Calculated properties

| Formula | Symmetry | Case | Theory | Remark | Result |
|---|---|---|---|---|---|
| zinc-blende AlAs | F-43m | Te on As's site next to interstitial H, charge 0, atom: Te with 4 Al at 2.66 to 3.13 Å, part of the defect | HSE06 ΔSCF on r2SCAN geometries | such values missed their lab check, which had only other elements; one k-point can split like atoms by about 0.3 eV | core-level Te 3d binding-energy shift (relative to Te on As's site at charge +1) -0.72 eV |
| CdTe | - | interstitial H paired with Ag replacing Cd (Hᵢ–Ag_Cd), charge 0, atom: Te with 1 H at 1.70 Å and 3 Cd at 2.92 Å, 1.7 Å from the defect | PBEsol ΔSCF on r2SCAN geometries | such values missed their lab check, which had only other elements | core-level Te 3d binding-energy shift (relative to the perfect crystal) 0.68 eV |
| GaP | - | interstitial H paired with Te replacing P (Hᵢ–Te_P), charge 0, atom: Te with 4 Ga at 2.61 to 3.03 Å, part of the defect | r2SCAN ΔSCF | such values missed their lab check, which had only other elements; one k-point can split like atoms by about 0.3 eV | core-level Te 3d binding-energy shift (relative to Te on P's site at charge +1) -0.67 eV; initial-state part of the Te 3d shift (relative to Te on P's site at charge +1) -0.69 eV; final-state (screening) part of the Te 3d shift (relative to Te on P's site at charge +1) 0.02 eV |